Computed values

r2SCAN predicts that an O atom (bonded to 1 In, 1 Ga and 2 Zn at 1.83 to 2.35 Å) in amorphous In-Ga-Zn oxide (In:Ga:Zn = 5:1:6) (defect-free, quenched sample 5) (remark: such values missed their lab check; a learned potential made the glass) has an oxygen-17 quadrupolar coupling C_Q of -3.07 MHz and an electric-field-gradient (EFG) asymmetry η of 0.76.
r2SCAN+rVV10 gives a C atom (bonded to H, 2 C and Hf; one of 5 alike) of intact adsorbed HfCp(NMe2)3 on fluorinated monoclinic HfO2(-111), with 18.3 F per nm² (coverage 0.76 per nm²) (remark: the surface is metastable, as it has a lower form; a bond of the surface opens) a bond distance R(C–H) of 1.08 Å, a length of the C–C bond of 1.41 Å, a bond distance R(C–Hf) of 2.58 Å and a z − z(top heavy atom of the adsorbate-free surface) of 2.1 Å.